First-principles data

2H-WS₂ (P63/mmc) with a substitutional Ge_S density of 7.7×10²⁰ cm⁻³ (2.08% of the S sublattice), bulk layered crystal, periodic array of neutral dopants, at the undoped r2SCAN+rVV10 lattice, site symmetry 3m, no spin-orbit coupling | r2SCAN on r2SCAN+rVV10 geometries (remark: not checked against measurements; another form is close in energy, and other methods may prefer it; its carriers are neither clearly free nor bound) | share of the conduction band edge on Ge: 1.1 % | spin splitting of the conduction band edge (minority minus majority): 0.029 eV